Calculated properties

KNaO in P3m1, No. 156 by WC (remark: doubtful: it includes the strain energy of another functional's geometry) => excess enthalpy over a mechanical mixture of P-3m1 Na2O and P-3m1 K2O -3.119 meV per atom